{"compound": "a-In–Ga–Zn–O with cation ratio In:Ga:Zn = 2:1:3", "system": "In atom (with a share of the trapped electrons; neighbours O at 2.06, 2.09, 2.14 and 2.24 Å; nearest metal Zn at 3.13 Å; 2.09 Å from the defect) at an O vacancy (charge 0; the missing O was bonded to 3 In and 1 Zn; nearest metals Zn at 1.9 Å, In at 1.9 Å, In at 2.1 Å, In at 2.3 Å and Ga at 3.3 Å)", "method": "r2SCAN ΔSCF", "remark": "not checked against measurements; a learned potential made the glass", "core-level In 3d binding-energy shift (relative to its element's mean in the defect-free film) [eV]": -0.10}